formula  case  theory  remark  ΔE_B(Ga 1s, initial state) with respect to the pristine-film Ga average [eV]  initial-state gallium 1s core-electron binding energy minus that of the same atom without the defect [eV]
low-density amorphous InGaZnO4 (5.24 g/cm³)  Ga atom (with a share of the trapped electrons; neighbours O at 1.84, 1.84 and 2.00 Å; nearest metal Ga at 2.42 Å; 3.32 Å from the defect) at interstitial H (charge -1; as a hydroxyl; nearest metals Zn at 2.5 Å, Ga at 2.7 Å, In at 2.9 Å, Ga at 3.3 Å and Ga at 3.6 Å)  r2SCAN  not checked against measurements; a learned potential made the glass; metals trap two of the electrons, and in HSE06 such forms are almost never as stable as charge +1; includes a lasting rearrangement of the glass; without the cell's charged background, about 0.2 eV higher per unit of positive charge; with the core hole its sign may differ  0.09  0.02